Computed values

We ran LAK ΔSCF on r2SCAN geometries on an In atom (with a share of the trapped electrons; neighbours O at 2.13, 2.17 and 2.25 Å; nearest metal Zn at 2.64 Å; 1.4 Å from the defect) at an O vacancy (charge 0; the missing O was bonded to 2 In and 2 Zn; nearest metals In at 1.4 Å, Zn at 2.2 Å, Zn at 2.6 Å, Zn at 2.6 Å and In at 2.7 Å) in amorphous InGaZnO_x (In/Ga/Zn molar ratio 5/1/6) (remark: not checked against measurements; a learned potential made the glass) and found that its In 3d core-level binding energy shift relative to the In average in the defect-free film is -0.23 eV. When the etch step (*O)3Si(OCH3) + HF(g) → (*O)3SiF + CH3OH(g) (HF replacing OCH3) on α-cristobalite SiO2(101) slab terminated by 4.9 single Si–OH groups per nm² of surface (1.63 nm² supercell) is calculated with rev-vdW-DF2//r2SCAN+rVV10 (remark: r2SCAN+rVV10 missed its lab check on barriers), the intrinsic activation barrier (referenced to the adsorbed reactants) is 1.13 eV, the ΔETS vs. isolated reactants is 0.44 eV and the reverse activation barrier with respect to the adsorbed final state is 1.27 eV. When an interstitial O2 molecule in amorphous In-Ga-Zn oxide (In:Ga:Zn = 4:1:1) (site by a void, relaxed structure for q = 0: triplet O2, r(O–In) = 2.59 Å at one end, no O–metal bond at the other) is calculated with HSE06 hybrid DFT (remark: a learned potential made the glass; not checked against measurements, and a related check on crystals missed; one site in one model), the effective Hubbard correlation energy U of the defect is 0.63 eV. We ran DD-PBE0 on HSE06 geometries on a nitrogen atom occupying an oxygen lattice site in zircon (ZrSiO4) (charge 0, spin 1/2, about Cs symmetry, nucleus: Zr with 7 O at 2.13 to 2.33 Å and 1 N at 2.28 Å, 2.28 Å from the atom with the most spin) and found that its e²qQ/h (⁹¹Zr) is -22.1 MHz and its integrated spin magnetization in the atom's Voronoi volume is -0.012 electrons. When a selenium atom occupying an oxygen lattice site in cubic Y2O3 in No. 206 is calculated with r2SCAN with HSE06 band edges (remark: an unsure finite-size correction; the carriers may be the host's own; a charge may not be stable; the host's gap may be too narrow), the (6+/4+) CTL above the VBM is 0.57 eV and the (6+/4+) CTL below the CBM is 5.09 eV. When an aluminum atom occupying a niobium lattice site in B-Nb2O5 is calculated with DD-RSH-CAM (remark: a charge may not be stable), the zero-phonon energy for electron capture at a centre of charge -1 is 2.95 eV, the relaxation energy E_rel (electron capture, initial charge -1) is 1.68 eV, the average phonon energy for electron capture in charge state -1 is 56 meV, the lower limit of the Huang-Rhys parameter for electron capture at q = -1 is 29.8, the classical ΔEb for nonradiative electron capture at charge -1 is 0.24 eV and the emission peak energy for radiative electron capture in charge state -1 is 1.27 eV. When Hf-doped In2O3 (Ia-3, 6.25% of In sites substituted, 1.9×10²¹ cm⁻³) (periodic supercell, dopant charge state q = 0, site next to 6 O, undoped r2SCAN cell parameters, site point group 2, SOC not included) is calculated with TASK on r2SCAN geometries (remark: not checked against measurements; another form is close in energy, and other methods may prefer it), the change in VBM energy due to doping, with the host atom cores as reference is -0.107 eV, the Bloch character retained by the valence band edge is 90 %, the projection of the VBM state onto Hf is 0.2 %, the CBM energy of the doped crystal relative to the pristine CBM, after alignment at the host cores is 0.016 eV, the conduction-band-edge spectral weight after doping is 98 % and the Hf character of the CBM is 1.5 %. When a Ga atom (bonded to 4 O; 3.83 Å from the defect) at interstitial H (charge +1; as a hydroxyl; nearest metals In at 2.6 Å, In at 2.6 Å, Ga at 2.8 Å, In at 2.8 Å and In at 3.2 Å) in amorphous In-Ga oxide (In:Ga = 3:1) is calculated with r2SCAN meta-GGA (remark: not checked against measurements; a learned potential made the glass; includes a lasting rearrangement of the glass; without the cell's charged background, about 0.2 eV higher per unit of positive charge; with the core hole its sign may differ), the Ga 1s BE shift (initial state only) vs. mean Ga BE of the defect-free film is -0.44 eV and the Ga 1s BE shift (initial state only, same atom, defective minus pristine) is 0.08 eV.